Pt2Si(101)/trigonal SiO2(10-10) by r²SCAN+rVV10 => minimum distance across the interface d_min 1.65 Å
Fddd TiSi2(010) on Pnna SnWO4(010) by r²SCAN+rVV10 => minimum distance across the interface d_min 1.65 Å, dipole potential step across the interface 0.661 eV
Im-3m Cs(110) on F-43m AlP(110) by r²SCAN+rVV10 => minimum distance across the interface d_min 3.41 Å, dipole potential step across the interface -2.30 eV
Fm-3m Au(111) on R-3m RbErO2(0001) by r²SCAN+rVV10 => minimum distance across the interface d_min 3.41 Å, dipole potential step across the interface 3.74 eV
hexagonal NbN(10-12)/Cu3TaTe4(100) by r²SCAN+rVV10 => minimum distance across the interface d_min 2.74 Å, dipole potential step across the interface -0.264 eV
Mo(100)/SrO(100) by r²SCAN+rVV10 => minimum distance across the interface d_min 2.23 Å, dipole potential step across the interface 3.02 eV
P21/c MoO2(010) on Pnma BaCO3(001) by r²SCAN+rVV10 => minimum distance across the interface d_min 2.82 Å, dipole potential step across the interface 0.830 eV
Fm-3m Al(100) on Cmcm NaAlF4(010) by r²SCAN+rVV10 => minimum distance across the interface d_min 3.23 Å, dipole potential step across the interface 0.256 eV
P63/mmc Be(10-10) on Pm-3m LaAlO3(110) by r²SCAN+rVV10 => minimum distance across the interface d_min 1.60 Å, dipole potential step across the interface 1.24 eV
Pm-3m AuZn(110) on P-4m2 InGaSb2(100) [zincblende (110)] by r²SCAN+rVV10 => minimum distance across the interface d_min 2.71 Å, dipole potential step across the interface 0.635 eV
Nb3Sn(100)/CaGeN2(001) by r²SCAN+rVV10 => minimum distance across the interface d_min 2.04 Å, dipole potential step across the interface 0.874 eV
YB12(100)/SrO(100) by r²SCAN+rVV10 => minimum distance across the interface d_min 1.52 Å, dipole potential step across the interface 4.25 eV
I-4 Ni3P(110) on R3m GeTe(11-20) by r²SCAN+rVV10 => minimum distance across the interface d_min 2.28 Å, dipole potential step across the interface 0.0268 eV
VRh3(110)/CdTe(110) by r²SCAN+rVV10 => minimum distance across the interface d_min 2.60 Å, dipole potential step across the interface -0.306 eV
P63/mmc Zr(0001) on Pnma Sb2S3(100) by r²SCAN+rVV10 => minimum distance across the interface d_min 2.50 Å, dipole potential step across the interface -0.0851 eV
Y2C(0001)/cubic ZrO2(111) by r²SCAN+rVV10 => minimum distance across the interface d_min 2.59 Å, dipole potential step across the interface 0.792 eV
P6/mmm YSi2(10-11) on P41212 MgAs4(100) by r²SCAN+rVV10 => minimum distance across the interface d_min 2.33 Å, dipole potential step across the interface -0.330 eV
Na(110)/LaVO4(001) by r²SCAN+rVV10 => minimum distance across the interface d_min 2.32 Å, dipole potential step across the interface -1.02 eV
I4/mmm Pt2Si(112) on Cmcm Al2TiO5(010), fit 3 by r²SCAN+rVV10 => minimum distance across the interface d_min 1.76 Å, dipole potential step across the interface 0.509 eV
SrPd2(111)/rhombohedral Al2O3(0001) by r²SCAN+rVV10 => minimum distance across the interface d_min 2.34 Å, dipole potential step across the interface 0.467 eV
hexagonal C(0001)/SnSe(010) (Cmcm) by r²SCAN+rVV10 => minimum distance across the interface d_min 3.53 Å, dipole potential step across the interface -0.179 eV
Ag(110)/Li3N(10-10) by r²SCAN+rVV10 => minimum distance across the interface d_min 2.28 Å, dipole potential step across the interface 1.57 eV
La4Ti3O12(0001)/trigonal SiO2(10-10) by r²SCAN+rVV10 => minimum distance across the interface d_min 1.63 Å
CuSe2(010)/Cu2GeS3(010) by r²SCAN+rVV10 => minimum distance across the interface d_min 2.41 Å, dipole potential step across the interface 0.0661 eV